With r2SCAN, we obtain for the (11-20) surface of hexagonal trimanganese silicide (Mn3Si) (space group #194) an E_vac − EF of 4.01 eV.

Calculations on tetragonal FeMnMo(100) surface (space group #91) with r2SCAN yield an E_vac − EF of 4.20 eV.

With r2SCAN, we obtain for rhombohedral AlCo5Si2(01-15) surface (space group #166) an E_vac − EF of 4.42 eV.

With r2SCAN, we obtain for the (112) surface of TiFe4ZnSi2 (space group P4/mmm) an E_vac − EF of 4.57 eV.